Crystal  Symmetry  Case  Theory  Remark  Result
fluorinated α-Al2O3(0001) with 15.3×10¹⁴ F/cm²  -  ligand transfer F* + SiHCl(CH3)2 → Cl* + SiHF(CH3)2, which hands Cl to a top Al atom (originally bonded to 3 O and 3 F), 1.37 nm² cell  r2SCAN+rVV10  a surface atom is also pulled from its site; the product has a lower form  zero-point contribution to the reaction energy with reactants and products both at infinite separation -0.02 eV
clean (0001) surface of ruthenium  -  reaction HfI4 → HfI3* + I* at a full inhibitor layer of acetylacetone (enol) (bound by Hacac → C5H7O2* + ½ H2; 2.5 per nm²), 1.57 nm² cell, gas at 10 Pa  transition-state theory on optB88-vdW//r2SCAN+rVV10  not checked against measurements; from a constrained structure, not a true saddle; other bonds change too; the inhibitors move aside, over an unknown barrier; with estimated vibrations  log k_b (base 10, backward reaction, s⁻¹) at 250 °C 11.7
Mo(321) surface reaction step Al(CH3)2(s) + MoO2Cl2(s) → Al(CH3)2Cl(s) + MoO2Cl(s), with (s) denoting an adsorbed surface species  -  -  RPBE//rev-vdW-DF2  the barrier may be too low, as DFT didn't follow the whole path; a much lower path may exist  activation energy E_a (reference: reactants adsorbed separately) 1.76 eV
polar Pca2₁ orthorhombic HfO2  -  (111) film at +2% biaxial strain  r2SCAN+rVV10  -  volume per cation 33.88 Å^3; average polar anion displacement relative to the fluorite structure 0.266 Å; σ_∥ (mean in-plane stress, tensile positive) 7.1 GPa
Br-terminated Si(111) with one Br per top-layer Si atom  -  etch step (*Si)2SiBr2 + HBr(g) → (*Si)SiBr3 + *SiH (HBr breaking the Si-Si back bond; once the site has reacted with 1 HBr), 1.15 nm² cell  r2SCAN+rVV10  includes the strain of a crowded layer  zero-point vibrational energy correction to the adsorption energy before reaction 0.03 eV
Heusler Ni2VAl  -  -  RPBE  not checked against measurements; the lattice has imaginary phonons at 295 K in one or more functionals  spin-summed Fermi surface area 27.8 Å⁻²; mean Fermi velocity v_F 2.52 ×10⁵ m/s; DOS at E_F 0.905 states/(eV atom)
polar Pca2₁ ZrO2 with cation-site fractions of 12.5% Gd and 12.5% Ta  -  stress-free, one quasi-random Zr24Gd4Ta4O64 cell, single domain, axis 1 the long one and 3 along the polarization as counted from fluorite  LDA  not checked against measurements  elastic constant C44 82 GPa; elastic constant C55 85 GPa; elastic constant C66 123 GPa
3C-SiC  F-43m  Ru on Si's site, neutral  GGA-PBEsol  from a small supercell, whose images affect the defect strongly  Ru–C distance to the 4 nearest C neighbors 1.98 Å; Ru–C bond-stretching force constant (4 nearest C neighbours) 10.5 eV/Å²
two-atom system of uncharged Rh and Tl in free space  -  lowest electronic state found, classical scattering by the repulsive part of the potential, Tl striking Rh at rest, by laboratory energy  scalar-relativistic r2SCAN  not checked against measurements  S_n(E = 299 eV) 748 eV Å²; S_n(E = 896 eV) 1470 eV Å²; S_n(E = 2986 eV) 2820 eV Å²; S_n(E = 8958 eV) 4760 eV Å²
an isolated pair of neutral F and Mg atoms  -  lowest electronic state found, classical scattering by the repulsive part of the potential, by centre-of-mass energy  scalar-relativistic r2SCAN  not checked against measurements  transport cross-section σ_tr at E = 100 eV 2.10 Å²; transport cross-section σ_tr at E = 300 eV 1.02 Å²; transport cross-section σ_tr at E = 1000 eV 0.431 Å²; transport cross-section σ_tr at E = 3000 eV 0.169 Å²
Ga-doped polar orthorhombic Hf0.5Zr0.5O2 (Pca2₁) with Ga on 12.5% of cation sites and charge-compensating vacancies on 3.12% of O sites  -  stress-free, one quasi-random Hf14Zr14Ga4O62 cell, lowest unconstrained path found for polarization reversal in 32 formula units  HSE06 on r2SCAN+rVV10 geometries  -  computed E_gap (at the transition state) 5.13 eV
reaction MoF4Cl2(g) → MoF4Cl(g) + Cl(g)  -  -  r2SCAN-D4//ωB97X-D3(BJ)  not checked against measurements  bond strength (BDE, 0 K) 2.28 eV
amorphous InGaZnO4 (cooled at 3 K/ps)  -  random atom, defect-free  r2SCAN ΔSCF  not checked against measurements; a learned potential made the glass  avg. ΔBE(Ga 2p) (14 sites, vs. mean Ga BE of the defect-free film) -0.10 eV; lowest of 14 site-resolved gallium 2p binding-energy shifts, with the gallium mean in the defect-free film taken as zero -0.54 eV; XPS binding-energy shift of Ga 2p from the gallium average in the defect-free film (highest value among 14 sites) 0.39 eV; intersite spread in the chemical shift of the Ga 2p photoelectron binding energy (1σ, 14 sites) 0.26 eV; average Ga 2p chemical shift for gallium bonded to 4 O (11 sites, relative to the mean gallium binding energy in the defect-free film) -0.15 eV; average Ga 2p chemical shift for gallium bonded to 5 O (3 sites, relative to the mean gallium binding energy in the defect-free film) 0.10 eV
gas-phase oxidative addition of SiH4 to Rh(CH2CHCH2)(CO) to form RhH(CH2CHCH2)(SiH3)(CO)  -  -  ωB97M-V//ωB97X-D3(BJ)  this method missed its lab check on transition metals' reaction enthalpies; the bond is only partly broken in the product  enthalpy of reaction at 298 K -130.2 kJ/mol; Gibbs free energy change for the reaction at 100 °C and 1 bar -75.7 kJ/mol; Gibbs free energy change for the reaction at 200 °C and 1 bar -60.9 kJ/mol; Gibbs free energy change for the reaction at 300 °C and 1 bar -46.3 kJ/mol; Gibbs free energy change for the reaction at 400 °C and 1 bar -31.8 kJ/mol
gaseous AlBr2I⁻  -  doublet, anion of: dibromoiodoaluminium  ωB97X-D3(BJ)  -  zero-point energy 0.078 eV
m-ZrO2 (space group P21/c) with substitutional Ga at 3.12% and Sc at 3.12% of cation sites plus charge-compensating vacancies at 1.56% of O sites  -  stress-free, one quasi-random Zr30GaScO63 cell  r2SCAN+rVV10  -  effective CN of Ga 5.1; mean interatomic distance from Ga to its bonded neighbors 1.984 Å; effective CN of Zr 6.7; mean interatomic distance from Zr to its bonded neighbors 2.138 Å; effective CN of Sc 6.5; mean interatomic distance from Sc to its bonded neighbors 2.156 Å
β-Si3N4(0001) slab terminated by 6.0 NH2 and 6.0 NH per square nanometer of surface  -  Si atom (in Cl5Si2; bonded to 2 Cl and Si, and to N of the surface) of the adsorbed product of the step N-H* + Si2Cl6 → N-Si(SiCl3)Cl2* + HCl (SiCl3 = trichlorosilyl), coverage 0.67 per nm²  HSE06 ΔSCF on r2SCAN+rVV10 geometries  its lab check passed, but had no case like this; the product may have lower forms  Si 2p3/2 core ionization energy (relative to the vacuum level of the surface with no adsorbate, calibrated using one experimental peak) 106.72 eV; Si 2p3/2 binding energy shift relative to the substrate peak 2.05 eV
InMe3 adsorbed on a free monolayer of WSe2  -  coverage 0.66 per nm², intact  ωB97M-V//r2SCAN+rVV10  not checked against measurements  E_ads (negative for stable adsorption) -0.64 eV
an O vacancy with 2 La in place of 2 Hf beside it near the interface of amorphous HfO2 on amorphous In2O3  -  2.0 Å into the amorphous HfO2 from interface 1  HSE  one site in one model; shallow levels aren't counted  charge state stable throughout the band gap of amorphous In2O3 0.00 e
Hf(CH3)2 adsorbed on Si-terminated HfSi(210) (axes b < c < a)  -  -  r2SCAN+rVV10//rev-vdW-DF2  the same calculation in rev-vdW-DF2 missed its lab check  formation energy referenced to solid Hf and gas-phase CH4 and H2 0.34 eV
W  Im-3m  in tension along [211], other stresses relaxed  r²SCAN  -  strain perpendicular to both the pulling direction and [01-1] at 15% axial extension -2.6 %; strain perpendicular to both the pulling direction and [01-1] at 16.2% axial extension -2.6 %; strain perpendicular to both the pulling direction and [01-1] at 17.5% axial extension -2.6 %; strain perpendicular to both the pulling direction and [01-1] at 18.8% axial extension -2.6 %; strain perpendicular to both the pulling direction and [01-1] at 20% axial extension -2.4 %
gaseous NiOF  -  name: fluorooxonickel  B2GP-PLYP-D3(BJ)//ωB97X-D3(BJ)  not checked against measurements  EA (vertical) 2.64 eV; AEA 2.64 eV; anion vertical electron detachment energy (VEDE) 3.54 eV
Cl adsorbed on clean Pt(110), coverage 1.1 nm⁻²  -  reaction HCl(g) → Cl(surface) + 1/2 H2(g), 0.87 nm² cell  r2SCAN+rVV10  this method missed its lab check; its electronic state is in doubt; r2SCAN+rVV10's magnetism here may be an artefact  average reaction energy from zero to this coverage -1.20 eV
amorphous HfO2/amorphous Al2O3 heterostructure  -  O atom (bonded to 4 Hf at 2.11 to 2.59 Å; 4.5 Å from the defect's centre; 3.4 Å into the amorphous HfO2 from the interface) at an O vacancy (charge +1; spin moment 1 μB; 4.1 Å into the amorphous HfO2 from the interface) in a stack  r2SCAN ΔSCF on HSE06 geometries  atoms' shifts narrowly missed their lab check; one small model of the interface; the mean of any spin-split line; includes a wider rearrangement of the stack  XPS binding-energy shift of O 1s from the same atom's defect-free value 0.22 eV